[r2SCAN meta-GGA] B1 H1 O4 Zn2 (No. 4): electrons per atom (filled shells, O 2p) = 5.2, band centre from the valence band top (filled shells, O 2p) = -3.10 eV
[r2SCAN+rVV10] C9H20Br5N (I-4): electrons per atom (filled shells, Br 4p) = 5.1, band centre from the valence band top (filled shells, Br 4p) = -1.87 eV
[r2SCAN meta-GGA] Cu6 Ge1 Zn8 (No. 148): electrons per atom (filled shells, Ge 4p) = 3.6, band centre from the Fermi level (filled shells, Ge 4p) = -3.86 eV
[r2SCAN meta-GGA] Ag1 Ce1 Eu1 Si3 (No. 69): electrons per atom (filled shells, Ce 5d) = 2.3, band centre from the Fermi level (filled shells, Ce 5d) = -2.49 eV, electrons per atom (filled shells, Ce 4f) = 1.1, band centre from the Fermi level (filled shells, Ce 4f) = -0.41 eV, electrons per atom (filled shells, Eu 5d) = 1.8, band centre from the Fermi level (filled shells, Eu 5d) = -2.88 eV
[r2SCAN+rVV10] Li1 Pa1 S4 Sn1 (No. 74): electrons per atom (filled shells, S 3p) = 4.5, band centre from the valence band top (filled shells, S 3p) = -2.92 eV
[r2SCAN meta-GGA] Pd2 Sb1 Sc1 (No. 139): electrons per atom (filled shells, Sc 3d) = 1.8, band centre from the Fermi level (filled shells, Sc 3d) = -2.92 eV, electrons per atom (filled shells, Pd 4d) = 9.4, band centre from the Fermi level (filled shells, Pd 4d) = -3.57 eV, electrons per atom (filled shells, Sb 5s) = 1.5, band centre from the Fermi level (filled shells, Sb 5s) = -10.51 eV
[r2SCAN meta-GGA] Co1 Ge1 H1 Pa1 (No. 187): electrons per atom (filled shells, Pa 6d) = 3.1, band centre from the Fermi level (filled shells, Pa 6d) = -3.57 eV, electrons per atom (filled shells, Pa 5f) = 1.7, band centre from the Fermi level (filled shells, Pa 5f) = -1.30 eV, electrons per atom (filled shells, Co 3d) = 7.8, band centre from the Fermi level (filled shells, Co 3d) = -2.05 eV
[r2SCAN meta-GGA] BiInTaO6 (P42nm): electrons per atom (filled shells, In 5p) = 0.7, band centre from the Fermi level (filled shells, In 5p) = -4.36 eV, electrons per atom (filled shells, Ta 5d) = 2.3, band centre from the Fermi level (filled shells, Ta 5d) = -4.47 eV, electrons per atom (filled shells, O 2p) = 4.9, band centre from the Fermi level (filled shells, O 2p) = -3.23 eV
[r2SCAN meta-GGA] Al4 Ca2 Ga3 Ge1 (No. 115): electrons per atom (filled shells, Ge 4s) = 1.4, band centre from the Fermi level (filled shells, Ge 4s) = -8.62 eV, electrons per atom (filled shells, Ge 4p) = 2.9, band centre from the Fermi level (filled shells, Ge 4p) = -3.82 eV
[r2SCAN meta-GGA] Ge2 Ta1 Ti2 (No. 127): electrons per atom (filled shells, Ti 3d) = 3.0, band centre from the Fermi level (filled shells, Ti 3d) = -1.81 eV, electrons per atom (filled shells, Ta 5d) = 4.1, band centre from the Fermi level (filled shells, Ta 5d) = -1.89 eV, electrons per atom (filled shells, Ge 4s) = 1.3, band centre from the Fermi level (filled shells, Ge 4s) = -9.53 eV
[r2SCAN meta-GGA] Mn3 S6 Tl2 (No. 12): electrons per atom (filled shells, Tl 6s) = 1.8, band centre from the Fermi level (filled shells, Tl 6s) = -5.16 eV, electrons per atom (filled shells, Tl 6p) = 1.0, electrons per atom (filled shells, Mn 3d) = 5.2, band centre from the Fermi level (filled shells, Mn 3d) = -3.77 eV, electrons per atom (filled shells, S 3p) = 4.7
[r2SCAN meta-GGA] Co2 Ge2 Np1 (No. 139): electrons per atom (filled shells, Ge 4s) = 1.3, band centre from the Fermi level (filled shells, Ge 4s) = -9.31 eV, electrons per atom (filled shells, Ge 4p) = 2.9, band centre from the Fermi level (filled shells, Ge 4p) = -3.47 eV
[r2SCAN meta-GGA] Y6AgAl3 (P21/m): electrons per atom (filled shells, Y 4d) = 2.1, band centre from the Fermi level (filled shells, Y 4d) = -1.55 eV, electrons per atom (filled shells, Ag 4d) = 9.7, band centre from the Fermi level (filled shells, Ag 4d) = -5.17 eV, electrons per atom (filled shells, Al 3p) = 2.3, band centre from the Fermi level (filled shells, Al 3p) = -1.87 eV
[r2SCAN meta-GGA] YCo2B2C (I4/mmm): electrons per atom (filled shells, C 2p) = 3.3, band centre from the Fermi level (filled shells, C 2p) = -4.55 eV
[r2SCAN meta-GGA] Ga2 La1 Mg2 (No. 123): electrons per atom (filled shells, La 5d) = 2.3, band centre from the Fermi level (filled shells, La 5d) = -1.62 eV, electrons per atom (filled shells, La 4f) = 0.1, band centre from the Fermi level (filled shells, La 4f) = -1.10 eV, electrons per atom (filled shells, Ga 4s) = 1.3, band centre from the Fermi level (filled shells, Ga 4s) = -6.25 eV
[r2SCAN meta-GGA] Ba2 Bi1 Nd1 O6 (No. 12): electrons per atom (filled shells, Bi 6p) = 1.1, band centre from the valence band top (filled shells, Bi 6p) = -3.34 eV, electrons per atom (filled shells, O 2p) = 5.1, band centre from the valence band top (filled shells, O 2p) = -1.24 eV